DFT results

r2SCAN+U gives AgNiPd₂O₆ (C2/m) a net magnetic moment μ of 0.10 Bohr magnetons per atom.

r2SCAN+U gives Rb₂KCrF₆ (I4/m) a net magnetic moment μ of 0.30 Bohr magnetons per atom.

DFT (r2SCAN) gives Ag₂Mg₂F₇ (Fd3̄m) a net magnetic moment μ of 0.09 Bohr magnetons per atom.

r2SCAN+U predicts that Ba₃Fe₂O₅Br₂ (I2₁3) has a net magnetic moment μ of 0.00 Bohr magnetons per atom.

r2SCAN+U gives corundum-type Co₄Nb₂O₉ a net magnetic moment μ of 0.00 Bohr magnetons per atom.

DFT (r2SCAN) gives LaCrOS₂ (Pnma) a net magnetic moment μ of 0.60 Bohr magnetons per atom.

r2SCAN+U gives Sr₅Mn₅O₁₃ (P4/m) a net magnetic moment μ of 0.00 Bohr magnetons per atom.

r2SCAN+U gives Cu₂CoSiO₅ (C2/m) a net magnetic moment μ of 0.00 Bohr magnetons per atom.

r2SCAN+U gives YCrSbO6 (P-31c) a net magnetic moment μ of 0.22 Bohr magnetons per atom.

r2SCAN+rVV10 gives Cs2MnS2 (Ibam) a net magnetic moment μ of 0.00 Bohr magnetons per atom.

DFT (r2SCAN) predicts that Cu2Ge3O8 (C2/m) has a net magnetic moment μ of 0.00 Bohr magnetons per atom.

r2SCAN+U predicts that Ti9O17 (P-1) has a net magnetic moment μ of 0.00 Bohr magnetons per atom.